Computed values

We ran r2SCAN meta-GGA on Ba7Al4Si9 [Fmm2] and found that its shear modulus is 33.4 GPa, its Young's modulus is 80.8 GPa, its Poisson ratio is 0.21, its density is 3.90 g/cm³, its hydrostatic bulk modulus is 46.1 GPa and its universal anisotropy index is 0.04. We ran r2SCAN+U on BiMn₃O₈ [P4₃32] and found that its shear modulus is 59.7 GPa, its Young's modulus is 149 GPa, its Poisson ratio is 0.24, its density is 5.48 g/cm³, its hydrostatic bulk modulus is 97.0 GPa and its universal anisotropy index is 0.65. We ran r2SCAN meta-GGA on Zr₆PdPt [I4/mmm] and found that its shear modulus is 49.5 GPa, its Young's modulus is 131 GPa, its Poisson ratio is 0.32, its density is 8.52 g/cm³, its hydrostatic bulk modulus is 118 GPa and its universal anisotropy index is 0.84. Measurements on CaF2 (Fm-3m) find a shear modulus of 44.4 GPa (fluorite), a Young's modulus of 111 GPa (polycrystal, conventional grain size), a Poisson's ratio of 0.29 (cubic, polycrystal, 293 K), a density of 3.18 g/cm³ (cubic, 293 K) and a bulk modulus of 86.3 GPa (isothermal). We ran r2SCAN meta-GGA on CaF₂ [Fm-3m] and found that its shear modulus is 44.2 GPa, its Young's modulus is 114 GPa, its Poisson ratio is 0.29, its density is 3.22 g/cm³, its hydrostatic bulk modulus is 89.6 GPa and its universal anisotropy index is 0.38. When C₁₆H₂₈Co₂N₂O₂₂P₄ [P-1] is calculated with r2SCAN+rVV10, the shear modulus is 12.3 GPa, the Young's modulus is 32.1 GPa, the Poisson ratio is 0.30, the density is 2.08 g/cm³, the hydrostatic bulk modulus is 22.8 GPa and the universal anisotropy index is 3.6. We ran r2SCAN meta-GGA on GdGa [Cmcm] and found that its shear modulus is 40.6 GPa, its Young's modulus is 101 GPa, its Poisson ratio is 0.25, its density is 7.72 g/cm³, its hydrostatic bulk modulus is 66.3 GPa and its universal anisotropy index is 0.89. We ran r2SCAN meta-GGA on Cu₂MgRh₄S₈ [R-3m] and found that its shear modulus is 51.8 GPa, its Young's modulus is 135 GPa, its Poisson ratio is 0.30, its density is 5.49 g/cm³, its hydrostatic bulk modulus is 114 GPa and its universal anisotropy index is 0.18. When YPt₄In₆ [I-42m] is calculated with r2SCAN meta-GGA, the shear modulus is 52.8 GPa, the Young's modulus is 137 GPa, the Poisson ratio is 0.29, the density is 10.7 g/cm³, the hydrostatic bulk modulus is 110 GPa and the universal anisotropy index is 0.20. When Y₂HfFe₉ [R-3m] is calculated with r2SCAN meta-GGA, the shear modulus is 53.9 GPa, the Young's modulus is 140 GPa, the Poisson ratio is 0.30, the density is 7.86 g/cm³, the hydrostatic bulk modulus is 119 GPa and the universal anisotropy index is 0.10. We ran r2SCAN meta-GGA on FePd₆Bi [Fm-3m] and found that its shear modulus is 57.0 GPa, its Young's modulus is 153 GPa, its Poisson ratio is 0.34, its density is 11.9 g/cm³, its hydrostatic bulk modulus is 163 GPa and its universal anisotropy index is 0.55. When V₄FeRu₅ [P4/mmm] is calculated with r2SCAN meta-GGA, the shear modulus is 103 GPa, the Young's modulus is 270 GPa, the Poisson ratio is 0.32, the density is 9.50 g/cm³, the hydrostatic bulk modulus is 247 GPa and the universal anisotropy index is 0.03. When Hf₂CuGa₃ [Cm] is calculated with r2SCAN meta-GGA, the shear modulus is 72.3 GPa, the Young's modulus is 184 GPa, the Poisson ratio is 0.27, the density is 10.7 g/cm³, the hydrostatic bulk modulus is 134 GPa and the universal anisotropy index is 0.88.